Simulation summary

[r2SCAN ΔSCF on r2SCAN+rVV10 geometries] amorphous SiO2 with 4.1 OH per nm², O atom (in a molecule with no bond to the surface; bonded to C; accepting 2 H bonds from O) of intact adsorbed MeCHO, coverage 0.69 per nm² (remark: its lab check passed, but had no case like this; one small patch, and a learned potential made the glass; the surface is metastable, as it has a lower form; at best metastable, as a reacted form is lower; less sure, as electrons probably drifted into a level that the hole pulls down): O 1s XPS binding energy referred to the vacuum level of the surface before adsorption and calibrated to a single measured peak = 539.04 eV, ΔEB(O 1s) relative to the substrate line = 0.83 eV, final-state contribution to the O 1s core-level shift relative to the substrate peak = 0.04 eV